U2Ru2Sn in P4/mbm, Zn substituting for Sn, 1 in 6; PBEsol; substitution energy: 0.93 eV
Sb2Se2Te in R3m, Ir substitutional on Sb (next to 6 Se), site fraction 1/14; r2SCAN+rVV10+SOC; substitution energy: 0.48 eV
RbIO3 in Pmn21, P substituting for O (2-fold site), 1 in 24; PBEsol; substitution energy: 4.90 eV
Ti3C2Si in P6_3/mmc, Pd substitutional on Si, site fraction 1/8; PET-MAD-S 1.6 (machine-learned potential); substitution energy: 0.26 eV
TiNb5C2N4 in P1, B substitutional on C (next to 6 Nb), site fraction 1/8; HSE06 (remark: doubtful: it includes the strain energy of another functional's geometry); substitution energy: 0.16 eV
Sn3ZnO4 in Amm2, Cd substituting for Zn (site 1 of 2), 1 in 4; MACE-MPA-0+D3(BJ) (machine-learned potential); substitution energy: 0.19 eV
In3S4 in I4_1/amd, Bi substitutional on In (4-fold site), site fraction 1/12; MACE-MPA-0 (machine-learned potential); substitution energy: 0.93 eV
ZrTa3Nb4 in P4/mmm, Ti substitutional on Zr, site fraction 1/4; r2SCAN+SOC (remark: doubtful: it includes the strain energy of another functional's geometry); substitution energy: -0.22 eV
NbSe2 in P63/mmc, Lu substituting for Nb (site 2 of 2), 1 in 12; r2SCAN+D3(BJ); substitution energy: -0.70 eV
TiTe2 (titanium ditelluride) in P6_3mc, As substitutional on Te (site 1 of 2), site fraction 1/16; optPBE-vdW; substitution energy: 0.66 eV
AgNCO in R-3, S substitutional on O, site fraction 1/6; BEEF-vdW; substitution energy: 0.74 eV
ScTiAl6 in P4/mmm, Cd substitutional on Al (next to 8 Al, 2 Sc and 2 Ti), site fraction 1/24; LDA (remark: doubtful: it includes the strain energy of another functional's geometry); substitution energy: 0.34 eV
tetragonal zircon bismuth vanadate in I4_1/amd, Gd substitutional on Bi, site fraction 1/6; r2SCAN (remark: doubtful: it includes the strain energy of another functional's geometry); substitution energy: -6.79 eV
Hf5S6Se2Te2 in Cm, Lu substitutional on Hf (next to 4 S, 1 Se and 1 Te), site fraction 1/10; r2SCAN+rVV10 (remark: doubtful: it includes the strain energy of another functional's geometry); substitution energy: -0.54 eV
PtSi3P2 in P1, Ga substitutional on Si (site 3 of 6), site fraction 1/24; r2SCAN+SOC (remark: doubtful: it includes the strain energy of another functional's geometry); substitution energy: 0.56 eV
modified-fluorite ruthenium dioxide, Se substitutional on O, site fraction 1/32; r2SCAN; substitution energy: 4.02 eV
chalcopyrite silver aluminum sulfide, Ta substitutional on Ag, site fraction 1/10; HSE06; substitution energy: 3.41 eV
Ca2In8Sn in Cmmm, Pb substitutional on In (site 3 of 3), site fraction 1/24; HSE06; substitution energy: 0.11 eV
Ge3AsP2 in C2/m, Al substitutional on Ge (next to 1 Ge and 3 P), site fraction 1/18; LDA (remark: doubtful: it includes the strain energy of another functional's geometry); substitution energy: -0.53 eV
Ga3AlP4 in C2221, In substituting for Ga (site 1 of 2), 1 in 12; r2SCAN; substitution energy: 0.44 eV
WZ indium arsenide, Cr substitutional on In, site fraction 1/18; PET-OMat-S (machine-learned potential); substitution energy: 1.39 eV
Na2PbCdCl6 in R3, Ag substitutional on Na (site 1 of 2), site fraction 1/8; r2SCAN+SOC (remark: doubtful: it includes the strain energy of another functional's geometry); substitution energy: 2.94 eV
RuNi7 in Fm-3m, Cu substitutional on Ru, site fraction 1/4; MACE-MPA-0 (machine-learned potential); substitution energy: -0.69 eV
rhombohedral BiFeO3 in R3c, Mn substituting for Bi, 1 in 6; r2SCAN; substitution energy: -0.52 eV
Ti2Sn in P6_3/mmc, Lu substitutional on Ti (11-fold site), site fraction 1/24; HSE06; substitution energy: 0.66 eV
Ra2PbTeO6 in Fm-3m, Bi substitutional on Pb, site fraction 1/4; PET-MAD-S 1.6+D3(BJ) (machine-learned potential); substitution energy: 1.15 eV
stannite-type Cu2ZnSiTe4, Au substitutional on Zn, site fraction 1/4; N12 (remark: doubtful: it includes the strain energy of another functional's geometry); substitution energy: 0.77 eV
A15 Mo3Sn in Pm-3n, Ga substituting for Sn, 1 in 8; r2SCAN+SOC; substitution energy: -0.96 eV
Al6C3N2 in R-3m, Mo substitutional on Al (next to 3 C), site fraction 1/18; GAM (remark: doubtful: it includes the strain energy of another functional's geometry); substitution energy: 2.02 eV
CsRbH2 in P4/mmm, K substitutional on Cs, site fraction 1/8; r2SCAN+rVV10 (remark: doubtful: it includes the strain energy of another functional's geometry); substitution energy: 0.18 eV
TiGeSe6 in P-1, Y substitutional on Ti, site fraction 1/4; rVV10; substitution energy: -0.36 eV
Ca3GaN in Pm-3m, O substitutional on N, site fraction 1/7; HSE06 (remark: doubtful: it includes the strain energy of another functional's geometry); substitution energy: -4.25 eV